Computed values

Crystal; Space group; System; Method; Remark; Result
Hf2Pb2B; P-3m1, trigonal; -; r²SCAN; -; heat of formation -0.26 eV per atom
Ta6W5Sn2; I4/mmm; -; r²SCAN; -; average volume per atom 18.4 Å^3/atom
Ra4CuAsS3(10-15) slab; P-3m1, trigonal; -; r²SCAN; may be polar; surface energy γ 0.48 J/m²
Zn2BeS3; Cc, monoclinic; -; r²SCAN+rVV10; -; "crystal density 3.72 g/cm^3; energy relative to competing phases 20 meV atom⁻¹; cohesive energy per atom 3.79 eV per atom"
K2PbHgS4; I-42m; compare: mixture; PBEsol against the same mixture relaxed again; -; PBEsol energy relative to the mixture of competing phases 95 meV atom⁻¹
K9Al3H4F14; P21/c, monoclinic; -; r²SCAN; -; average volume per atom 15.4 Å^3/atom
Sc2Nb5C5; P-1; neutral C vacancy, C-rich; r²SCAN; -; formation energy E_f 1.98 eV
LuTa5C6; C2/m, monoclinic; -; r²SCAN; -; heat of formation -0.73 eV per atom
AuInO2; P63/mmc, hexagonal; -; r²SCAN; -; "crystal density 9.67 g/cm^3; cohesive energy per atom 4.05 eV per atom"
Ba2BiNbO6; Cmc21; (130) surface; r²SCAN; -; surface energy γ 0.41 J/m²
BeZn15; P-6m2; face: (0 0 1); r²SCAN+rVV10; -; "surface energy weighted by Wulff facet area fractions 0.85 J/m²; Wulff area ratio A_{hkl}/A_total for the dominant form 41 %; ECS flatness 1.51; crystal elongation from the Wulff construction 1; particle sphericity from the Wulff construction 0.87; energy of formation of a 5 nm nanocrystal 0.134 eV per atom"
KBeAs; P63/mmc; -; G0W0 with spin-orbit coupling; -; calculated electronic band gap 2.17 eV
cubic BAs; F-43m, cubic; -; the study of doping limits (r²SCAN, against HSE06's band edges); -; "p-type pinning energy relative to the VBM -0.98 eV; n-type Fermi-level limit below E_C -0.20 eV"
Ac2SnO; Cmcm, orthorhombic; -; HSE06; -; calculated electronic band gap 0.00 eV
Hf2GeSi; Pmma; -; r²SCAN; -; "crystal density 10.88 g/cm^3; energy relative to competing phases 19 meV atom⁻¹; cohesive energy per atom 6.08 eV per atom; total density of states (TDOS) at E_F 0.24 per eV per atom"
Y6GeV5O24; I-4m2, tetragonal; -; r²SCAN+U; -; bulk modulus B_0 139 GPa